r²SCAN+rVV10 gives sulvanite-type copper niobium sulfide a mass density of 4.25 g/cm³, an E_compound − E_competing phases of -28 meV per atom and a cohesive energy E_c of 4.62 eV/atom.